[rev-vdW-DF2//r2SCAN+rVV10] Cl-covered RuAl(110) (6.0 Cl/nm² on the terrace), etch step *RuCl3 + *Cl → RuCl4(g) (the Ru is an adatom, and takes Cl from the terrace), A = 1.00 nm² per surface cell (remark: not checked against measurements; its electronic state is in doubt; r2SCAN+rVV10's magnetism here may be an artefact): reaction energy (to the adsorbed products, before desorption) = 0.06 eV
[optB88-vdW//rev-vdW-DF2] Si2H6* → SiH3SiH2* + H* on CoSi2(111), Si-terminated, 1.3 iPr-amd nm⁻² precoverage, 1.49 nm² cell, iPr-amd: N,N'-diisopropylacetamidinate (remark: not checked against measurements): reaction energy (each species adsorbed separately) = -0.69 eV
[rev-vdW-DF2 on r2SCAN+rVV10 geometries] amorphous Si40O40N18C10H14 cell representing SiOCN with 11 at.% H, reaction Si-C + HBr → Si-Br + H-C of one molecule with one Si-C bond, averaged over 3 representative bonds (remark: the same calculation in r2SCAN+rVV10 missed its lab check on reaction energies; the glass is a bond-switching model; many such bonds gave no path): reaction energy (from the free gas and the empty glass, negative if favourable) = 0.64 eV
[r2SCAN+rVV10] Ge(001)-(2×1), bare except at the reaction site, reaction SiHCl2* → SiHCl* + Cl* (decomposition of an adsorbed fragment; the group's Cl moves to a surface Ge atom that is bonded to its site, and its Si atom bonds to a surface Ge atom that is bonded to its site) at neighbouring atoms of two dimers in one row (Ge-SiHCl2 and Ge-H), lateral cell area of 2.56 nm² (remark: not checked against measurements; a state with two lone dangling bonds may have a lower, spin-polarized form; the reference surface relaxed to a lower form): reaction energy = 0.34 eV
[rev-vdW-DF2] reaction Hf(N(CH3)2)3(Cp)* + H* → Hf(N(CH3)2)2(Cp)* + HN(CH3)2* on Si-terminated HfSi(210) (axes b < c < a) (remark: this method puts whole depositions too far uphill): reaction energy (each species adsorbed separately) = -1.95 eV
[r2SCAN+rVV10//rev-vdW-DF2] reaction TiCpCl2* → TiCl2* + (Cp)* on Si/Ti-terminated Ti5Si3(0001) (remark: this method puts whole depositions too far uphill; run without spin, with rev-vdW-DF2's change with spin added; the program warned about an electronic state; an adsorbate's ring lies on the surface, and has nearly left its metal): reaction energy (each species adsorbed separately) = 0.21 eV
[r2SCAN+rVV10//rev-vdW-DF2] reaction HfCpNCl2* → HfNCl2* + (Cp)* on Hf/N-terminated HfN(100) (remark: this method puts whole depositions too far uphill): reaction energy (each species adsorbed separately) = -0.15 eV
[r2SCAN+rVV10//rev-vdW-DF2] reaction Zr(CH3O)(MeCp)2(CH3)* → Zr(CH3O)(MeCp)(CH3)* + (MeCp)* on Si-terminated ZrSi2(021) (axes c < a < b) (remark: this method puts whole depositions too far uphill): reaction energy (each species adsorbed separately) = -0.64 eV